Calculated properties

WSTe, sheet, two layers, parallel, S over W | HSE06@PBE | theoretical VBM–CBM gap 0.6 eV
Fe2MnSi (P4/mmm) | RPA@PBEsol (remark: doubtful: it includes the strain energy of another functional's geometry) | formation energy per atom -0.2 eV/atom
Cr2Mo (Fd-3m) | DFT-LDA | theoretical VBM–CBM gap 0.0 eV
BiLuO2Y (Cmmm), periodic 1/1 multilayer | DFT (PBEsol) | refractive index at 193 nm 1.460 | imaginary refractive index (193 nm) 1.510
GeSiY (P6/mmm), periodic 4/4 multilayer | hybrid DFT (HSE06) | formation energy per atom -0.5 eV/atom
K2ZrTiO6 (Cm), 1 + 1 superlattice | DFT (r2SCAN) (remark: doubtful) | hole eff. mass (directional harmonic avg.) 4.701 m_0
tantalum disilicide (TaSi2) (I4/mmm) | DFT (PBEsol) | formation energy per atom -0.5 eV/atom; vs measured: TaSi2 (P6222): formation enthalpy = -27.9 kcal/mol (298 K)
BeGa2Te4 (I-4) | DFT (PBEsol) | formation energy per atom -0.3 eV/atom
CsCl-type MnRh | DFT (r2SCAN) | formation energy per atom -0.4 eV/atom
CuLa2Pd2 (Cmmm) | DFT (r2SCAN) | N(E) within ~0.4 eV of EF 0.669 states/eV per atom
molybdenum monoarsenide (MoAs) (I41md) | PET-MAD-S 1.6 (machine-learned potential) | formation energy per atom -0.2 eV/atom
Co3Pt (I4/mmm) | MACE-MPA-0 (machine-learned potential) | C44 134.9 GPa | VRH Poisson's ratio 0.284 | longitudinal wave speed cL in a polycrystal 5.479 km/s | transverse elastic wave velocity in the polycrystal 3.008 km/s | Debye characteristic temperature from elastic data 432.6 K
Ru2Ta5V5 (Pmma), periodic 2/2 multilayer | HISS | N(E) within ~0.4 eV of EF 0.591 states/eV per atom
VCrB2 (C2/m), 2 + 2 superlattice | DFT (r2SCAN) | mass per unit volume 6.018 g cm⁻³ | ⟨dNN⟩ 1.976 Å | lattice parameter a 7.900 Å | unit-cell edge length b 2.970 Å | lattice parameter c 5.858 Å | lattice parameter β (conventional cell) 90.11 deg
Ag2V (C2/m) | DFT (r2SCAN) | mean atomic volume 16 Å^3/atom
Hg2Se2TeZn (Cmc21) | PBEsol+D3 (remark: doubtful: it includes the strain energy of another functional's geometry) | formation energy per atom -0.2 eV/atom
silicon(IV) sulfide (SiS2), freestanding sheet, parallel-stacked bilayer with S directly above non-interfacial S | DFT-LDA | conduction band minimum below the vacuum level 5.3 eV
BaGe2InPt (I4mm) | HISS | mean atomic volume 23 Å^3/atom
TaWRh4Ni2 (Amm2), 1 + 1 superlattice | AM05 | N(E) within ~0.4 eV of EF 0.655 states/eV per atom
Mo4Rh2CoNi (P21/m), 2 + 2 superlattice | DFT (r2SCAN) | formation energy per atom 0.0 eV/atom
AlCdGaTi (Pmm2), periodic 2/2 multilayer | MACE-MPA-0 (machine-learned potential) | G_VRH 55.81 GPa | Young's modulus E in the Hill approximation 140.8 GPa | VRH Poisson's ratio 0.261 | longitudinal wave speed cL in a polycrystal 5.224 km/s | transverse elastic wave velocity in the polycrystal 2.970 km/s | Debye characteristic temperature from elastic data 383.3 K
OSr2Te (P4/nmm) | hybrid DFT (HSE06) | mass per unit volume 4.851 g cm⁻³ | ⟨dNN⟩ 2.657 Å | lattice parameter a 4.784 Å | lattice parameter c 9.538 Å | mean nearest-neighbor distance dNN(Sr) 2.439 Å
CoGeIr (P4/nmm) | DFT (PBEsol) | N(E) within ~0.4 eV of EF 1.104 states/eV per atom | electron spin polarization in an energy window around EF -28.68 % | maximum site-projected spin moment 0.843 μ_B
CaIr2O6Sr (C2/m), periodic 2/2 multilayer | hybrid DFT (HSE06) | theoretical VBM–CBM gap 0.0 eV